Calculated properties

- ordered Cd0.25Zn0.75Se (No. 8): DFT-r2SCAN lattice constant a 15.16 Å, lattice constant b 4.072 Å, lattice constant c 7.082 Å
- Ag4TeSe5 (I4/m): DFT-r2SCAN lattice constant a 8.861 Å, lattice constant c 5.567 Å, density 7.247 g/cm³, mean distance to the nearest neighbour 2.742 Å, mean distance from Se to its 6 nearest neighbours 2.797 Å